Lu2Mn2O3Se2 [I4/mmm] (on the lattice of Lu2Fe2O3Se2) was studied in TM, where its electronic density of states near the Fermi level (within about 0.2 eV) equals 0.229 states/eV per atom, its spin polarization near the Fermi level equals -24.53 % and its largest local spin magnetic moment μ_spin equals 3.267 Bohr magnetons.
Pt5InAl4 [No. 123] was studied in r2SCAN-L, where its electronic density of states near the Fermi level (within about 0.2 eV) equals 0.296 states/eV per atom.